Calculated properties

formula & space group & functional & remark & result & measured \\
\hline
tetragonal Sc$_{2}$Ir$_{5}$P$_{2}$ & P4/mmm & DFT-r2SCAN & - & total magnetic moment per atom 0.0 Bohr magnetons per atom & - \\
simmonsite (Na$_{2}$LiAlF$_{6}$) & - & DFT-r2SCAN & - & total magnetic moment per atom 0.0 Bohr magnetons per atom & - \\
tetragonal BaRh$_{2}$C & P4/mmm & DFT-r2SCAN & - & cell volume per atom 20 A^3/atom & - \\
In5Sb & C2/m & DFT-PBEsol & - & logarithmic average phonon frequency ω$_{log}$ 6.1 meV; London penetration depth λ$_{L}$ in the clean limit 37 nm; coherence length ξ of the defect-free superconductor 222 nm; relative spread of the superconducting gap Δ$_{k}$ across the Fermi surface 37 %; λ⟨ω²⟩ 61 meV²; defect-free depairing current density j$_{dp}$ 34 MA/cm² & - \\
orthorhombic YSI & Pmmn & DFT-r2SCAN & - & ion-clamped dielectric constant 4.41 & - \\
hexagonal Hf$_{3}$Mo$_{2}$Ga$_{3}$H & P6$_{3}$/mcm & DFT-r2SCAN & - & cell volume per atom 16 A^3/atom & - \\
orthorhombic Ba$_{3}$Sr$_{2}$Ge$_{3}$ & Fmm2 & DFT-r2SCAN & - & current spin polarisation (positive for majority spin) 0.0 %; lowest Drude plasma frequency in any crystal direction 0.62 eV; maximum plasma frequency over all directions 0.93 eV; ρ$_{0λ}$ 240.7 10⁻¹⁶ Ω m²; resistivity times electron mean free path along the axis where the product is smallest 176.7 10⁻¹⁶ Ω m²; resistivity × electron MFP, worst axis 374.0 10⁻¹⁶ Ω m² & - \\
orthorhombic ThGeO$_{4}$ & Cmcm & DFT-r2SCAN & - & D$_{calc}$ 6.97 g cm⁻³; decomposition energy (negative if stable) 134 meV per atom; cohesive energy E$_{c}$ 6.41 eV atom⁻¹ & ThGeO4 (scheelite (α), I41/a): density = 7.98 g/cm³ (directly measured density) \\
rock-salt AgI & - & r2SCAN+rVV10 & - & D$_{calc}$ 6.97 g cm⁻³; decomposition energy (negative if stable) 13 meV per atom; cohesive energy E$_{c}$ 2.57 eV atom⁻¹ & AgI (iodyrite (hexagonal), P63mc): density = 5.6 g/cm³; AgI (phase not stated): cohesive energy = 109 kcal/mol \\
Nd2Ti3O9 & C2/m & DFT-PBEsol & 4f levels left out & calculated direct band gap 2.38 eV & - \\
RbGaSbH & P3m1 & DFT-HSE06 & - & ΔH$_{f}$ -0.4 eV atom⁻¹ & - \\
tetragonal Li$_{2}$CuTaS$_{4}$ & P$\bar{4}$2m & DFT-r2SCAN & - & total magnetic moment per atom 0.0 Bohr magnetons per atom & - \\